When TlInN$_2$ (Cm) is calculated with DFT-LDA, the bulk modulus B is 127 GPa. We ran PET-MAD-S 1.6 (machine-learned potential) on Ga$_4$As$_3$F$_3$ (C2) and found that its wavenumber of the lowest-lying optical phonon at the Brillouin zone centre (negative if imaginary) is 68.49 cm⁻¹.